Task: estimate the PBEsol at r2SCAN's lattice result for interstitial oxygen neighboring interstitial oxygen in β-Si3N4 [P63/m] (charge -2, C1 symmetry, local vibrational mode: the only one found about its light atoms, an asymmetric N-N-Si stretch) (remark: the defect has a further local mode, which wasn't calculated; may lie within the host's longitudinal optical band).
Answer: wave number within the harmonic approximation 1161 cm-1

Task: estimate the r2SCAN+rVV10 result for MoOCl4 adsorbed on a full inhibitor layer of bis(dimethylamino)dimethylsilane (bound by SiMe2(NMe2)2 → SiC4H12N* + C2H6N*; 1.3 per nm²), less one molecule per cell, on pristine W(110) (1.48 nm² cell).
Answer: d_min(O_molecule–W_surface) 2.02 Å, d_min(Mo_molecule–W_surface) 2.61 Å, height of the precursor Mo atom above the topmost heavy atom of the undisturbed layer -1.5 Å and Bader net charge of the adsorbate -2.46 e

Task: estimate the hybrid DFT (HSE06) result for a substitutional iridium impurity at the tantalum site in B-Ta2O5 (remark: spin-orbit coupling matters here, and is left out; less sure for a partly filled d or f shell; the host's gap is unsure).
Answer: (+/0) thermodynamic transition level above the valence band edge 1.64 eV, (+/0) thermodynamic transition level below the conduction band edge 3.12 eV, (0/-) thermodynamic transition level above the valence band edge 2.24 eV, (0/-) thermodynamic transition level below the conduction band edge 2.52 eV, (-/2-) thermodynamic transition level above the valence band edge 2.73 eV and (-/2-) thermodynamic transition level below the conduction band edge 2.03 eV

Q: What does optB88-vdW//rev-vdW-DF2 give for SiH2OC(CH3)(CHC(CH3)(O)) adsorbed on Ru/Si-terminated CsCl-type RuSi(110) (remark: the same calculation in rev-vdW-DF2 missed its lab check)?
A: The formation energy ΔE_f with respect to gaseous CH4, H2O, SiH4 and H2 is 2.99 eV.

Task: estimate the transition-state theory on optB88-vdW//r2SCAN+rVV10 result for the reaction [C2H6N]* + Ru(chd)(CO)3 → [C2H6N]Ru(chd)(CO)2* + CO (Ru(chd)(CO)3 = tricarbonyl(1,3-cyclohexadiene)ruthenium) at a full inhibitor layer of bis(dimethylamino)dimethylsilane (bound by SiMe2(NMe2)2 → SiC4H12N* + C2H6N*; 1.1 per nm²), less one molecule per cell, on pristine TiN(100) (1.78 nm² cell, gas at 10 Pa) (remark: not checked against measurements; from a constrained structure, not a true saddle; with estimated vibrations).
Answer: common logarithm of the net per-site reaction rate in s⁻¹ at 150 °C, competition from other reactions ignored -14.6, common logarithm of the net per-site reaction rate in s⁻¹ at 250 °C, competition from other reactions ignored -12.2 and common logarithm of the net per-site reaction rate in s⁻¹ at 350 °C, competition from other reactions ignored -10.6

Q: What does r2SCAN with a full core hole give for an O atom (neighbours Ga at 1.82 Å (which has 4 O), In at 2.10 Å (4 O), In at 2.23 Å (5 O); 3.16 Å from the defect) at an O vacancy (charge +2; the missing O was bonded to 1 In and 2 Zn; nearest metals In at 2.3 Å, Zn at 2.5 Å, Zn at 2.8 Å, Ga at 3.2 Å and Ga at 3.4 Å) in a-InGaZnO4 (low density, 4.75 g/cc) (1 eV broadening, energy scale calibrated to ZnO's measured peak) (remark: such values missed their lab check; a learned potential made the glass)?
A: The oxygen K-edge XAS onset (0.25 Mb cross-section threshold) is 530.52 eV, the spectral centroid E_c of the oxygen K-edge absorption in the range 528 to 548 eV is 538.19 eV, the O K-edge XANES peak energy (peak 1 of 4) is 532.6 eV, the E_peak (O K-edge XAS, 2nd of 4 peaks) is 538.4 eV, the O K-edge photoabsorption peak location (no. 3 of 4) is 541.1 eV and the O K-edge XAS peak position (4th of 4 peaks) is 544.3 eV.

Q: What does scalar-relativistic r2SCAN give for an isolated pair of neutral H and Al atoms (lowest electronic state found)?
A: The energy of the next electron configuration found above the lowest at 0.6 Å separation is 0.12 eV, the energy of the next electron configuration found above the lowest at 0.7 Å separation is 0.47 eV, the energy of the next electron configuration found above the lowest at 0.8 Å separation is 0.69 eV, the energy of the next electron configuration found above the lowest at 0.9 Å separation is 0.85 eV and the energy of the next electron configuration found above the lowest at 1 Å separation is 0.96 eV.

Q: What does scalar-relativistic r2SCAN give for an isolated pair of neutral Be and Mg atoms (lowest electronic state found, positive if the Mg end is positive)?
A: The dipole at 1.2 Å internuclear separation is 1.58 D, the dipole at 1.3 Å internuclear separation is 1.62 D, the dipole at 1.4 Å internuclear separation is 1.73 D, the dipole at 1.5 Å internuclear separation is 1.89 D, the dipole at 1.6 Å internuclear separation is 1.34 D and the dipole at 1.8 Å internuclear separation is 1.46 D.

Task: estimate the optB88-vdW//rev-vdW-DF2 result for the conversion of cyclo[CH(SiH3)CHCHCHCH](ads) to Cp(ads) and SiH3(ads) on TiSi(210) terminated by silicon (cell setting b < c < a) (remark: the same calculation in rev-vdW-DF2 missed its lab check).
Answer: activation barrier relative to the adsorbed reactant 0.40 eV and apparent activation barrier, referenced to the gas-phase reactant -1.22 eV

Q: What does r2SCAN+rVV10//rev-vdW-DF2 give for the dissociation of adsorbed CH2NH into adsorbed CH2N and adsorbed H on the Si-terminated (021) surface of C49-TiSi2 (indexed with a < c < b) (remark: not checked against measurements; the surface itself rearranges)?
A: The reaction energy for separately adsorbed reactants and products is -0.22 eV.

Task: estimate the ωB97M-V/SMD//B3LYP-D4 result for HF2⁻-mediated Si–O bond scission in aqueous Si(OH)3-OTi(OH)3 (a molecular model of titanium silicate) (3 further explicit waters, etchant at 1 mol/L, an alternative to the lowest path found, associative path) (remark: this method missed its lab check; the metal has fewer neighbors than in many solids, so may react far more easily than its film; the metal may hold too few waters; forms with a further bridge, which can be much lower, were left out).
Answer: Gibbs free energy of activation ΔG‡ at 25 °C for the greatest climb from the reactants or any previously reached minimum 54.1 kJ/mol

Q: What does rev-vdW-DF2//r2SCAN+rVV10 give for the reaction Ru(tmm)(CO)3 → Ru(tmm)(CO)2* + CO* (Ru(tmm)(CO)3 = tricarbonyl(trimethylenemethane)ruthenium) at a full inhibitor layer of trimethoxy(propyl)silane (bound by Si(nPr)(OMe)3 → SiC5H13O2* + CH2O* + ½ H2; 2.0 per nm²) on pristine Mo(110) (1.54 nm² cell) (remark: not checked against measurements; the inhibitors move aside, over an unknown barrier)?
A: The ΔE_rxn (separated reactants → adsorbed products) is -0.53 eV.

Q: What does r2SCAN+rVV10 give for a shorted capacitor of polar (Pca21) HfO2 (111) between Ru(0001) electrodes (6 cation planes thick, hcp Ru strained to fit the film, abrupt single-domain model, polarization counted from cubic fluorite) (remark: not checked against measurements)?
A: The electric field across the film thickness (negative when opposing the polarisation) is 1.4 MV/cm.

Task: estimate the RPBE//rev-vdW-DF2 result for chd adsorbed on Rh(111) precovered with 1.9 acac per nm² (1.57 nm² cell, acac: acetylacetonate, chd: 1,3-cyclohexadiene) (remark: the same calculation in rev-vdW-DF2 missed its lab check on clean surfaces; the clean surface's cell may differ in width).
Answer: change in adsorption energy relative to the clean surface (positive = weaker binding) 0.91 eV

Task: estimate the DFT (PBEsol) result for a symmetric Ru(0001)/a-Al2O3/Ru(0001) capacitor structure (remark: one small model of the interface).
Answer: number of electrons gained by the electrode per unit interface area from Bader analysis 0.08 per nm²

Q: What does DFT (r2SCAN) give for an O vacancy (charge +1; the missing O was bonded to 1 Ga and 3 Zn; nearest metals Ga at 1.8 Å, Zn at 2.3 Å, Zn at 2.3 Å, Zn at 2.4 Å and Zn at 3.5 Å) in amorphous GaZnO_x (Ga/Zn = 1/5) (remark: not checked against measurements; a learned potential made the glass; this form is never the stable one in HSE06)?
A: The standard deviation σ of the entire In, Ga and H hyperfine pattern in ESR is 67.2 mT, the residual In, Ga and H hyperfine-induced ESR width without the dominant nucleus (SD of the full spectrum about its centre) is 0.9 mT and the spin participation number divided by the number of atoms in the cell (N ≈ 150) is 0.045.